Q: What does BEEF-vdW give for the (110) facet of PdAu2Sn4 [C2/m, #12] (11.7 Å film)?
A: The E_vac − EF is 4.46 eV.

Q: What does PET-OMat-S (machine-learned potential) give for C40 TaGe2?
A: The ΔEf is -0.23 eV per atom.

Q: What does HISS give for NbW3Co8 [P-4m2, #115] (remark: doubtful: it includes the strain energy of another functional's geometry)?
A: The ΔH_mix relative to NbCo2 (Fd-3m) and WCo2 (Fd-3m) is -156.5 meV/atom.

Q: What does MACE-MPA-0 (machine-learned potential) give for Al incorporated on the Si sublattice (AlSi) (site 3 of 3) in Y2Ir3GaSi4 [C222, #21] (1 in 12)?
A: The substitution energy E_sub is 0.19 eV.

Task: estimate the HSE06 result for RuPdGa2 [P4/mmm, #123].
Answer: theoretical VBM–CBM gap 0.00 eV

Q: What does HSE06 give for HfZr2TiN4 [P3m1, #156] (remark: doubtful: it includes the strain energy of another functional's geometry)?
A: The ΔEf is -1.73 eV per atom.

Q: What does PBEsol give for Nb4InB2P [P-6m2, #187]?
A: The second-order elastic constant C33 is 311.6 GPa, the second-order elastic constant C44 is 144.2 GPa, the Poisson's ratio (Voigt–Reuss–Hill average) is 0.246, the longitudinal wave speed cL in a polycrystal is 6.606 km s⁻¹, the isotropic aggregate VS is 3.835 km s⁻¹ and the elastic Debye temperature θD is 513.2 K.

Task: estimate the optB88-vdW result for vanadium incorporated on the Ti sublattice in Ag3TiF7 [R3m, #160] (1 in 4).
Answer: net μ_spin per cell 1 μB and largest atomic spin magnetic moment 0.979 μB

Task: estimate the HSE06 result for a neutral Cd interstitial (Cd_{i}) in CdSb2 [I4122, #98] (24-atom cell, Cd-rich) (remark: doubtful: it includes the strain energy of another functional's geometry).
Answer: ΔEf 1.02 eV

Task: estimate the HSE06 result for S incorporated on the P sublattice (SP) (site 5 of 5) in Al6P5Sb [P3m1, #156] (1 in 15).
Answer: substitution energy E_sub 0.71 eV

Task: estimate the r²SCAN+rVV10 result for a neutral vacant In site (VIn) (site 2 of 4) in CaY2In9 [P4/mmm, #123] (24-atom cell) (remark: doubtful).
Answer: density of states within about 0.4 eV of the Fermi energy 0.443 states/eV per atom

Q: What does HSE03 give for the neutral C interstitial (C_{i}) in Zr3B4 [Immm, #71] (35-atom cell)?
A: The density of states within about 0.4 eV of the Fermi energy is 0.274 states/eV per atom.